DFT results

r²SCAN run on tetragonal SrY2Mg intermetallic (P4mm) finished: atomic volume = 35.1 Å3/atom